Simulation summary

RbCuMnTe₂ (rubidium copper manganese telluride) (No. 22); HSEsol; calculated band gap 1.69 eV
Ba2Pd3AgIn4 (C222), neutral Pd vacancy (4-fold site), 30-atom cell; r2SCAN meta-GGA; density of states within about 0.4 eV of the Fermi level 0.585 states/eV per atom
Ba₃SrNb₂O₉ (barium strontium niobium oxide) (No. 164), Mg-for-Nb substitution, substitution level 1/4; PBE0; net spin moment of the cell 3 μB; largest spin moment on one atom 0.851 μB
MnCo₅Zn₂ intermetallic (No. 139); DFT (PBEsol) (remark: without LO-TO splitting); top optical phonon 286 cm-1
WPd12In3 (P4/mmm); r2SCAN meta-GGA; lattice constant a 3.957 Å; lattice constant c 16.04 Å
TiHf₂TaSe₈ (titanium hafnium tantalum selenide) (No. 12), Sb-for-Se substitution (next to 1 Hf and 2 Ta), substitution level 1/24; rVV10; substitution energy 1.70 eV
Rh₅Ni₄ intermetallic (No. 139), (101) facet, film 6.6 angstroms in thickness; HSE06 hybrid DFT (remark: doubtful: it includes the strain energy of another functional's geometry); surface energy 1.93 J/m2
TiTa₅ intermetallic (No. 11), (010) facet, film 9.2 angstroms in thickness; PET-MAD-S 1.6 (machine-learned potential); surface energy 2.45 J/m2
Ba₃As₂O₂Se₆ (No. 164); HSE06 hybrid DFT (remark: doubtful); hole mass (harmonic mean over directions) 0.688 m_e
TiMo₂GaC₂ (titanium molybdenum gallium carbide) (No. 194), neutral Ga antisite on the Ti site, 48 atoms per supercell; r2SCAN meta-GGA; mean outward shift of the defect site's first shell of neighbours 0.007 Å; largest shift of a host atom 0.036 Å
CoNiAl₃ intermetallic (No. 156); rMS-RPBEl; density of states within about 0.4 eV of the Fermi level 0.546 states/eV per atom
Sc₄Te₄Se (No. 2); r2SCAN meta-GGA; volume 26.6 Å³/atom